Calculations on BiSb3 (Fm-3m) with GGA-PBE (remark: doubtful: it includes the strain energy of another functional's geometry) yield a mixing energy relative to Sb and Bi in the Im-3m structure of 3.930 meV atom⁻¹.